Simulation summary

Within DFT (r2SCAN), Ag<sub>3</sub>Au(SO<sub>4</sub>)Te (P2<sub>1</sub>3, No. 198) is found to have a V/N of 16.7 Å3/atom.
Within PET-MAD, on structures that it relaxed and DFT didn't, the (10-10) surface of Ni3Sn2Ir4Te6 (P-3m1) (remark: on the Te side of (10−10)) is found to have an energy barrier for dissociating gaseous H<sub>2</sub> on the surface from a machine learning force field (MLFF), with structures optimised by the same model of 0.00 eV.
The (3 1 0) surface plane of ZnAl<sub>2</sub>As<sub>2</sub>Te (C222<sub>1</sub>, No. 20) was studied in DFT (r2SCAN), where its specific surface energy equals 0.60 J/m².
The (100) surface of Zn2InAsSe2 (Imm2) was studied in r²SCAN+rVV10, where its specific surface energy equals 0.64 J/m².
TaGa<sub>3</sub> (P6/mmm, No. 191) was studied in DFT (r2SCAN), where its magnetic moment equals 0.00 μ_B/atom.
orthorhombic Ag<sub>2</sub>CdGeSe<sub>4</sub> was studied in hybrid DFT (HSE06), where its calculated energy gap equals 0.97 eV.
holmium arsenate (I4<sub>1</sub>/amd, No. 141) was studied in hybrid DFT (HSE06) (remark: 4f levels left out), where its calculated energy gap equals 6.12 eV.
A neutral Y-site vacancy (VY) in Y<sub>2</sub>Rh<sub>6</sub>B (Fm-3m, No. 225) (yttrium chemical potential at its upper limit) was studied in DFT (r2SCAN), where its defect formation energy equals 5.75 eV.